{"compound": "LuTlPo2", "space_group": "R-3m", "method": "optB88-vdW", "ΔHf [eV/atom]": -0.79}
{"compound": "HfGeSi2O8", "space_group": "Cmm2", "system": "(100) facet, t_film = 9.2 Å", "method": "PBEsol", "calculated E_gap [eV]": 1.10}
{"compound": "SrYPt2P2", "space_group": "P-3m1", "system": "(11-20) facet, t_film = 8.2 Å", "method": "HISS", "calculated E_gap [eV]": 0.00}
{"compound": "NaGeP", "space_group": "P63mc", "method": "r2SCAN+rVV10", "CBM effective mass [m0]": 0.28}
{"compound": "Zn6S5Te", "space_group": "C2", "system": "neutral V_{S} center (site 3 of 3), vs. pure elements, 36 atoms/cell", "method": "r2SCAN", "defect formation energy [eV]": 3.68}
{"compound": "InSiTe3", "system": "Ge_{In} center in a sheet, 1 out of 6", "method": "sX-LDA", "remark": "doubtful: the run may have ended in a false, metastable or unconverged electronic or spin state", "CBM depth below vacuum [eV]": 5.37}
{"compound": "TiNi6Ge6", "space_group": "P6/mmm", "system": "(10-11) facet, t_film = 11.3 Å", "method": "r2SCAN", "magnetic moment per atom [μ_B/atom]": 0.03}
{"compound": "SbGaS2Te", "space_group": "Cc", "method": "r2SCAN", "remark": "doubtful", "CBM effective mass [m0]": 0.65}